DFT results

Ba2IrNbO6 (Fm-3m) / evGW0 from PBE / minimum vertical QP gap in eigenvalue-only self-consistent GW with fixed W (evGW0) 2.91 eV